Simulation summary

We ran PBEsol on monolayer Al2O3 in the α-In2Se3 structure (in a form with sixfold metals and the middle anion off-centre, on its own relaxed lattice) (remark: not checked against measurements) and found that its relative energy (polar phase set to zero) is -113.15 meV per 5-atom cell.
When an α-In2Se3-type monolayer of Ga2S2Se (S-Ga-Se-Ga-S from the bottom) (in a form that is polar, but stacked as AbBaC, on its own relaxed lattice) is calculated with r2SCAN+rVV10 (remark: not checked against measurements), the relative energy (polar phase set to zero) is 0.46 meV per 5-atom cell.
We ran r2SCAN+rVV10 on an α-In2Se3-type monolayer of Al2S2Se (S-Al-Se-Al-S from the bottom) (in a form that is polar, but stacked as AbBaC, on its own relaxed lattice) (remark: not checked against measurements) and found that its relative energy (polar phase set to zero) is -9.93 meV per 5-atom cell.
When a one-layer AlGaSSe2 sheet isostructural with α-In2Se3, atomic layers Se-Al-S-Ga-Se counted from the bottom (AbBaC-stacked and polar, not strained to the reference, which is the polar form with its tetrahedral metal below) is calculated with r²SCAN (remark: not checked against measurements; the polar form is unstable), the relative energy (polar phase set to zero) is 1.66 meV per 5-atom cell.